Calculated properties

According to r2SCAN+U, MnTi2GeO6 in R3 has an average Bader volume of Mn of 10.8 Å^3, an average Bader volume of Ti of 6.9 Å^3, an average Bader volume of Ge of 13.9 Å^3 and an average Bader volume of O of 13.1 Å^3.
At the r2SCAN+rVV10 level, monoclinic C<sub>8</sub>H<sub>8</sub>Br<sub>2</sub>O in P2<sub>1</sub>, #4 shows an average Bader volume of C of 9.6 Å^3, an average Bader volume of H of 6.1 Å^3, an average Bader volume of O of 15.3 Å^3 and an average Bader volume of Br of 34.3 Å^3.